Calculations on Na3Co4S8 in P-3m1 with PBE yield a S-p fraction of N(EF) of 48 %.
With r2SCAN, we obtain for PbNbS2 in P63/mmc a S-p fraction of N(EF) of 14 %.